At the MACE-MPA-0 (machine-learned potential) level, Li2GaBO4 (I-4, No. 82) shows a shear modulus (Hill average) of 66.94 GPa, a Young's modulus (Hill average) of 167.2 GPa, an elastic constant C11 of 185.3 GPa, an elastic constant C12 of 44.65 GPa, an elastic constant C13 of 96.48 GPa and an elastic constant C33 of 157.4 GPa.

According to PET-MAD-S 1.6 (machine-learned potential), ScIn2AlN4 (R-3m, No. 166) has a volume of 11.1 Å³/atom.

According to HSE12, Ir3Mg (Cmmm, No. 65) (on the lattice of Ir3Zn) has a calculated band gap of 0.00 eV.

According to MS1, SrPd2SiP (I4mm) has a calculated band gap of 0.00 eV.

At the EAM (force field) level, PdAl (Pmmn, No. 59) (remark: doubtful: it relaxed to a cell whose proportions differ from the given one's by over 8%; without LO-TO splitting) shows a highest zone-center phonon of 283 cm-1.

At the HSE06 level, AlGaTe3 (Cc, No. 9) (+2% biaxial strain in the (100) plane) (remark: without LO-TO splitting) shows a highest zone-center phonon of 338 cm-1.

At the revTPSS level, B4CO4 (I-4, No. 82) (at 5 GPa) shows a calculated band gap of 5.48 eV.

According to r²SCAN+rVV10, PbCdSe2 (P3m1, No. 156) has a hole mass (harmonic mean over directions) of 0.871 m_e.